r²SCAN predicts that Ta4SnB3 (P63/mmc) has a computed Eg^SOC of 0.00 eV.